NaH (Fm-3m), (001) surface, 7.2 Å film; PBEsol; surface energy 0.24 J/m²
ordered Cd0.5Zn0.5Te (P3m1), Li dopant on a Cd site (LiCd), under -0.5% of biaxial strain in the (0001) plane, 11.1% Li; PBE (remark: doubtful); net spin magnetisation per cell 0.295 μ_B; largest local spin magnetic moment μ_spin 0.023 μ_B
strontium gallium nitride Sr6GaN5 (P63/mcm); AM05 (remark: doubtful: it includes the strain energy of another functional's geometry); formation energy from the elements -0.84 eV atom⁻¹
tetragonal YOCl (P4/nmm), neutral H interstitial, 24-atom cell; LDA (remark: doubtful); net spin magnetisation per cell 0.031 μ_B; largest local spin magnetic moment μ_spin 0.003 μ_B
gray As (R-3m), neutral H interstitial, 32-atom cell, from the pure elements; AM05 (remark: doubtful: it includes the strain energy of another functional's geometry); formation energy E_f 0.90 eV
RbAuO2 (Cmcm), (100) surface, 11.8 Å film; PBEsol; ionization potential 3.71 eV
In-Au-Pd-Sn compound InAuPdSn (P3m1), (11-20)-oriented surface, 4.2 Å film; r2SCAN (remark: doubtful: it includes the strain energy of another functional's geometry); surface energy 0.83 J/m²
C2NbSi (P3m1), Ga dopant on a Si site (GaSi) (site 2 of 2), 12.5% Ga; LDA (remark: doubtful); mean dopant-site bond length (CN = 4) 2.046 angstrom
CNTiV (P4/mmm); WC (remark: doubtful: it includes the strain energy of another functional's geometry); formation energy from the elements -1.19 eV atom⁻¹
Ta-W-Mo compound TaWMo (Amm2), (010)-oriented surface, 6.8 Å film; PBEsol; surface energy 3.33 J/m²
ordered ZnSe0.75Te0.25 (Amm2); Stillinger-Weber (force field); bulk elastic modulus 75 GPa
Au-Ga-Al compound AuGaAl, (110) slab, about 11 Å thick, with Sn for the outermost Al; WC; density of states within about 0.2 eV of the Fermi energy 0.357 states/eV per atom
GaInSSe (R3m), freestanding sheet, 3 layers; PBE+D3(BJ) (remark: doubtful); ionization potential 4.87 eV
Ag-Co-Al compound AgCoAl (I4mm), neutral Co vacancy (VCo), 27-atom cell; PBEsol; density of states within about 0.4 eV of the Fermi energy 0.628 states/eV per atom
Ti-Nb-Co compound TiNbCo4 (F-43m); PBEsol; density of states within about 0.4 eV of the Fermi energy 1.457 states/eV per atom; spin polarisation near the Fermi level -8.19 %
scandium aluminum indium nitride Sc4AlInN6 (C2/m), (010)-oriented surface, 9.4 Å film; PBEsol; conduction band minimum below the vacuum level 2.62 eV
ordered ZnS0.6Se0.4 (Cm), neutral S vacancy (VS) (site 1 of 3), 30-atom cell, from the pure elements; r2SCAN; formation energy E_f 4.02 eV
cobalt nickel silicide CoNiSi2 (P21), (001)-oriented surface, 8.9 Å film; optB86b-vdW (remark: doubtful: it includes the strain energy of another functional's geometry); surface energy 1.58 J/m²
Pb2ZrTiO6 (R3m); r2SCAN+rVV10; V/N 13.4 Å³/atom
ordered In0.5Ga0.5As(11-20) slab (P3m1), 8.4 Å film; PBE; theoretical E_g^dir 1.111 eV [expt.: In0.5Ga0.5As (alloy, F-43m): band gap 0.72 eV (polycrystal, 300 K, direct, n = 5e16 to 2.5e18 cm-3, photoconductivity)]
BN, Si dopant on a B site (SiB) in a sheet, 1 in 16; r2SCAN (remark: doubtful); conduction band minimum below the vacuum level 2.38 eV
platinum palladium nickel silicide PtPd3Ni2Si3 (Amm2); PBEsol; lattice parameter a 3.524 angstrom; lattice parameter b 10.56 angstrom; unit-cell edge length c 6.274 angstrom
BaO6SrTiZr (Pmmm); PBE; conduction-band effective mass 0.64 mₑ
LiC (Immm), (100) surface, 7.3 Å film; optB88-vdW (remark: doubtful: it includes the strain energy of another functional's geometry); surface energy 0.75 J/m²